Computed values

Calculations on beta-O in R-3m (-1% biaxial strain in the (0001) plane) with HSEsol yield a CBM effective mass of 2.60 m_0.